Calculated properties

## ordered TiS$_{1.25}$Se$_{0.5}$Te$_{0.25}$ (P3m1)
PBEsol+DMFT results
largest lasting magnetic moment of any d shell in the paramagnetic regime: 0.142 Bohr magnetons
largest instantaneous d-electron local moment: 1.537 Bohr magnetons
quasiparticle mass enhancement: 1.124

## Mn$_3$As (P6$_3$22)
PBEsol+DMFT results
remark: not the ground state
largest lasting magnetic moment of any d shell in the paramagnetic regime: 2.574 Bohr magnetons
largest instantaneous d-electron local moment: 2.999 Bohr magnetons

## Fe4Ir2GaGe (P-4m2)
PBEsol+DMFT results
largest lasting magnetic moment of any d shell in the paramagnetic regime: 2.599 Bohr magnetons
largest instantaneous d-electron local moment: 2.800 Bohr magnetons

## BaFePtP$_2$ (F222), uniaxial strain ∥ [110]: -4.5%, transverse dimensions constant
PBEsol+DMFT results
largest lasting magnetic moment of any d shell in the paramagnetic regime: 0.679 Bohr magnetons
largest instantaneous d-electron local moment: 1.839 Bohr magnetons
quasiparticle mass enhancement: 1.557

## NiPtTe$_{10}$ (C2/m)
PBEsol+DMFT results
largest lasting magnetic moment of any d shell in the paramagnetic regime: 0.110 Bohr magnetons
largest instantaneous d-electron local moment: 1.019 Bohr magnetons
quasiparticle mass enhancement: 1.065

## PtPdHgIn (Pmmm), at 12 GPa
PBEsol+DMFT results
largest lasting magnetic moment of any d shell in the paramagnetic regime: 0.015 Bohr magnetons
largest instantaneous d-electron local moment: 0.631 Bohr magnetons
quasiparticle mass enhancement: 1.007

## BaSrCrSnO$_6$ (F-43m)
PBEsol+DMFT results
largest lasting magnetic moment of any d shell in the paramagnetic regime: 1.977 Bohr magnetons
largest instantaneous d-electron local moment: 2.313 Bohr magnetons

## Cu4As6N12O (I-43m), at 9 GPa
PBEsol+DMFT results
largest lasting magnetic moment of any d shell in the paramagnetic regime: 0.901 Bohr magnetons
largest instantaneous d-electron local moment: 0.965 Bohr magnetons